{"compound": "Si(100)-(2×1) with Cl-saturated dimers (1 Cl on each dimer Si)", "system": "one impact of a neutral 25 eV Xe atom, perpendicular incidence, path 1.91 Å from one Si lying 1.2 Å below the top and 0.14 Å from a second Si lying 2.5 Å below the top, slab temperature 0 K, depths referenced to the highest host atom, positive downward", "method": "r2SCAN molecular dynamics", "remark": "one trajectory, not a mean", "slab KE at t = 576.7 fs [eV]": 4.22}